First-principles data

monoclinic FeAgCuO$_{4}$ in #15, Pb$_\text{Ag}$ defect, 1/4 substitution by AM05 → mean density of states in a window of roughly ±0.4 eV centred on E$_{F}$ 0.529 states/eV per atom, spin polarization ratio near the Fermi energy -32.43 %, total spin moment m$_{s}$ of the cell 6.97 Bohr magnetons, largest atomic spin magnetic moment 1.843 Bohr magnetons
YRh4Si2 in P42/mnm by DFT (PBEsol) → mean density of states in a window of roughly ±0.4 eV centred on E$_{F}$ 0.637 states/eV per atom
monoclinic Ni$_{3}$Ag$_{7}$Cu$_{2}$Sn$_{4}$ in #6 by hybrid DFT (HSE06) → mean density of states in a window of roughly ±0.4 eV centred on E$_{F}$ 0.315 states/eV per atom
rhombohedral Nb$_{3}$Ti$_{5}$C$_{8}$ in #160, B$_\text{C}$ defect (site 2 of 8), 12.5% B doping by DFT (PBEsol) → mean density of states in a window of roughly ±0.4 eV centred on E$_{F}$ 0.269 states/eV per atom
YZn2Ga2 in P4/nmm by GAM → mean density of states in a window of roughly ±0.4 eV centred on E$_{F}$ 0.242 states/eV per atom
hexagonal ordered ScSe$_{0.5}$S$_{0.5}$ in #194, (11$\bar{2}$0) surface plane, 9.2 Å slab by DFT (r2SCAN) → mean density of states in a window of roughly ±0.4 eV centred on E$_{F}$ 0.570 states/eV per atom
hexagonal Y$_{10}$Ga$_{3}$Bi$_{3}$ in #189, Zr$_\text{Y}$ defect (next to 3 Bi, 2 Ga and 10 Y), 1/20 substitution by DFT (r2SCAN) → mean density of states in a window of roughly ±0.4 eV centred on E$_{F}$ 0.631 states/eV per atom
D019 Co$_{3}$Pt by hybrid DFT (HSE06) (remark: doubtful: the run may have ended in a false, metastable or unconverged electronic or spin state) → mean density of states in a window of roughly ±0.4 eV centred on E$_{F}$ 0.400 states/eV per atom, spin polarization ratio near the Fermi energy -56.63 %, largest atomic spin magnetic moment 2.184 Bohr magnetons
Zr3Ti5N8 in F222, B substituting for N (site 2 of 5), 1 in 16 by DFT-LDA → mean density of states in a window of roughly ±0.4 eV centred on E$_{F}$ 0.409 states/eV per atom
orthorhombic Sr$_{2}$MgCu$_{3}$As$_{4}$ in #21, Au$_\text{Cu}$ defect (5-fold site), 1/9 substitution by MGGAC → mean density of states in a window of roughly ±0.4 eV centred on E$_{F}$ 0.124 states/eV per atom
monoclinic Sr$_{2}$Mg$_{2}$Zn$_{3}$CuSi$_{4}$ in #8 by DFT (PBEsol) → mean density of states in a window of roughly ±0.4 eV centred on E$_{F}$ 0.281 states/eV per atom, ΔH$_{mix}$ relative to SrMgZn$_{2}$Si$_{2}$ (P$\bar{3}$m1) and SrMgCu$_{2}$Si$_{2}$ (P$\bar{3}$m1) -0.006 meV per atom
cubic MgNi$_{4}$Sb in #216, Ag$_\text{Mg}$ defect, 1/4 substitution by DFT (PBEsol) → mean density of states in a window of roughly ±0.4 eV centred on E$_{F}$ 1.028 states/eV per atom
tetragonal Mg$_{4}$RhGa in #140, Zn$_\text{Ga}$ defect, 1/4 substitution by OFR2 → mean density of states in a window of roughly ±0.4 eV centred on E$_{F}$ 0.394 states/eV per atom
Mg4La3 in I4/mmm by hybrid DFT (HSE06) → mean density of states in a window of roughly ±0.4 eV centred on E$_{F}$ 0.773 states/eV per atom
tetragonal Sc$_{2}$MoCr in #99, V$_\text{Mo}$ (q = 0) defect, 32-atom supercell by hybrid DFT (HSE06) → mean density of states in a window of roughly ±0.4 eV centred on E$_{F}$ 0.626 states/eV per atom
cubic CaY$_{6}$Se$_{8}$ in #225, B$_\text{i}$ (q = 0) defect, 60-atom supercell by hybrid DFT (HSE06) (remark: doubtful) → mean density of states in a window of roughly ±0.4 eV centred on E$_{F}$ 0.293 states/eV per atom
trigonal ZrPt$_{3}$Se$_{5}$Te$_{3}$ in #156 by TM → mean density of states in a window of roughly ±0.4 eV centred on E$_{F}$ 0.339 states/eV per atom
orthorhombic CdHgOSe in #29 by r²SCAN+rVV10 → mean density of states in a window of roughly ±0.4 eV centred on E$_{F}$ 0.244 states/eV per atom
cubic Nb$_{3}$Au in #223 by r²SCAN+D3(BJ) → mean density of states in a window of roughly ±0.4 eV centred on E$_{F}$ 1.140 states/eV per atom
monoclinic NbWO$_{5}$ in #15 by DFT (PBEsol) → mean density of states in a window of roughly ±0.4 eV centred on E$_{F}$ 0.450 states/eV per atom
trigonal Ta$_{2}$MoSi$_{2}$C$_{5}$ in #156 by DFT (PBEsol) → mean density of states in a window of roughly ±0.4 eV centred on E$_{F}$ 0.435 states/eV per atom, polycrystalline shear modulus in the Voigt-Reuss-Hill approximation 81.04 GPa, Young's modulus (Voigt–Reuss–Hill average) 215.9 GPa, elastic stiffness c11 353.2 GPa, elastic stiffness c12 135.5 GPa, elastic stiffness c13 147.9 GPa
PtGe2 in P-1, neutral Pt-on-Ge antisite (site 1 of 2), 36-atom cell by DFT (PBEsol) → mean density of states in a window of roughly ±0.4 eV centred on E$_{F}$ 0.397 states/eV per atom
tetragonal Ti$_{8}$N$_{4}$O in #115, V$_\text{N}$ (q = 0) defect (site 1 of 3), 26-atom supercell by DFT (r2SCAN) → mean density of states in a window of roughly ±0.4 eV centred on E$_{F}$ 0.620 states/eV per atom
tetragonal ordered RuGe$_{0.5}$Sn$_{0.5}$ in #123 by GAM → mean density of states in a window of roughly ±0.4 eV centred on E$_{F}$ 0.325 states/eV per atom
FeSi2 in P4/mmm, Ta substituting for Fe, 1 in 8 by AM05 → mean density of states in a window of roughly ±0.4 eV centred on E$_{F}$ 0.489 states/eV per atom
anti-CdI2-type tantalum hemicarbide, Ir$_\text{Ta}$ defect, 16.7% Ir doping by DFT (r2SCAN) → mean density of states in a window of roughly ±0.4 eV centred on E$_{F}$ 0.441 states/eV per atom
rhombohedral NbV$_{2}$C$_{2}$ in #166 by r²SCAN+SOC → mean density of states in a window of roughly ±0.4 eV centred on E$_{F}$ 0.513 states/eV per atom
GdAu2In in Fm-3m by BEEF-vdW → mean density of states in a window of roughly ±0.4 eV centred on E$_{F}$ 0.691 states/eV per atom, spin polarization ratio near the Fermi energy -46.57 %, largest atomic spin magnetic moment 6.766 Bohr magnetons
Ti5Ru4Cu in P4/m by HSEsol → mean density of states in a window of roughly ±0.4 eV centred on E$_{F}$ 0.429 states/eV per atom
rhombohedral La$_{2}$PtSe in #166, Cl$_\text{Se}$ defect, 1/7 substitution by r²SCAN+SOC → mean density of states in a window of roughly ±0.4 eV centred on E$_{F}$ 0.672 states/eV per atom
monoclinic Ba$_{2}$AgB$_{2}$O$_{6}$ in #12, V$_\text{Ag}$ (q = 0) defect, 66-atom supercell by vdW-DF-cx → mean density of states in a window of roughly ±0.4 eV centred on E$_{F}$ 0.116 states/eV per atom
Hf2Rh in Fd-3m, neutral Rh vacancy, 24-atom cell by DFT (r2SCAN) → mean density of states in a window of roughly ±0.4 eV centred on E$_{F}$ 0.843 states/eV per atom